Computed values

In3GaSe3S, Sn substituting for Ga in a sheet, 1 in 4
functional: WC
remark: doubtful: it includes the strain energy of another functional's geometry
energy of substitution: 1.20 eV

Au3InSb (space group P3m1)
functional: DFT-r2SCAN
average DOS within approximately ±0.4 eV of the Fermi level: 0.308 states/eV per atom

YBiV2O8 (space group I-4m2)
functional: r2SCAN+rVV10
mean atomic volume: 13.7 Å^3/atom

MnBSi(010) (space group P2_1/m, no. 11), 5.7 Å thick
functional: DFT-r2SCAN
remark: doubtful
WF: 4.58 eV

CsK3Li2Sb2 (space group Pm)
functional: DFT-r2SCAN
electron effective mass m*: 0.22 m0

HfTa2VC3 (space group R3m, no. 160), neutral tantalum vacancy (Vac(Ta)) (site 1 of 2), pure-element reservoirs, 28-atom supercell
functional: MS1
remark: doubtful: it includes the strain energy of another functional's geometry
formation energy: 3.87 eV

Mg4NiO5 (space group C2/m)
functional: DFT-PBEsol
bulk modulus B0: 168 GPa

RbLi2F3 (space group I4/mmm), (100) surface, 3.9 Å film
functional: r2SCAN+D3(BJ)-ATM
CBM depth below vacuum: 0.59 eV

Sc3Zn4Si2 (space group P31m, no. 157), indium substitutional on silicon (InSi), 1 in every 6 substituted
functional: DFT-r2SCAN
average DOS within approximately ±0.4 eV of the Fermi level: 0.313 states/eV per atom

V3Cr5 (space group Im-3m, no. 229), neutral chromium vacancy (Vac(Cr)) (next to 2 Cr and 6 V), 32-atom simulation cell
functional: DFT (LDA)
average DOS within approximately ±0.4 eV of the Fermi level: 0.907 states/eV per atom

TaNiGa(11-20) (space group P-6m2, no. 187), 6.2 Å thick
functional: PBEsol+DMFT
largest lasting magnetic moment of any d shell in the paramagnetic regime: 0.118 μ_B
largest instantaneous d-electron local moment: 1.065 μ_B
quasiparticle mass enhancement factor m*/mb: 1.173

Y8Ge5Te (space group I-4, no. 82), neutral yttrium antisite on the germanium site (YGe) (site 1 of 2), pure-element reservoirs, 28-atom supercell
functional: PET-OMat-S (machine-learned potential)
formation energy: 4.21 eV

ordered In1.5Al2.5N3P (space group P3m1, no. 156), neutral indium interstitial (In(i)), pure-element reservoirs, 64-atom supercell
functional: DFT-PBEsol
formation energy: 4.46 eV

Pt2Cu5 (space group C2/c, no. 15)
functional: DFT-PBEsol
wavenumber of the lowest-lying optical phonon at the Brillouin zone centre (negative if imaginary): 72.83 cm⁻¹

Ca4Ag4Bi3Sb (space group Pm, no. 6)
functional: SevenNet-l3i5 (machine-learned potential)
mean atomic volume: 26.8 Å^3/atom

VMoSi(10-10) (space group P-62m, no. 189), 23.0 Å thick
functional: DFT-r2SCAN
surface energy per unit area: 2.61 J/m²

ScInGaN3 (space group C2/m, no. 12), cadmium substitutional on gallium (CdGa) (site 1 of 2), 1 in every 4 substituted
functional: r2SCAN+D3(BJ)-ATM
energy of substitution: 2.77 eV

Mn2FeGe3 (space group Cmmm, no. 65)
functional: DFT-r2SCAN
average DOS within approximately ±0.4 eV of the Fermi level: 0.436 states/eV per atom
spin polarization ratio near the Fermi energy: -4.01 %
highest spin magnetic moment among all atomic sites: 2.503 μ_B

Sc3RhGa3Si2(10-10) (space group P-62m, no. 189), 11.3 Å thick
functional: HSE12
WF: 3.53 eV

ordered Ta0.75Nb0.25PtSi (space group Pm, no. 6)
functional: DFT-r2SCAN
formation energy: -0.78 eV atom⁻¹

Ru3Co2Cu (space group Amm2, no. 38)
functional: PET-OMat-S (machine-learned potential)
formation energy: 0.20 eV atom⁻¹

AuInTe2 (space group Pccm, no. 49), sheet, 2 ML
functional: TASK
ionization energy: 5.70 eV

ordered Cd0.2Zn0.8Se0.6Te0.4(010) (space group Imm2, no. 44), 4.2 Å thick
functional: DFT-PBEsol
calculated band gap Eg: 1.66 eV

ilmenite-type ZnSiO3 (space group R-3, no. 148)
functional: DFT-PBEsol
bulk modulus B0: 207 GPa
observed: bulk modulus 216 GPa (ilmenite, static compression XRD)